formula; space group; method; ΔE_f [eV/atom]
Ge(SO₃)₂; P2₁/c; r2SCAN meta-GGA; -1.30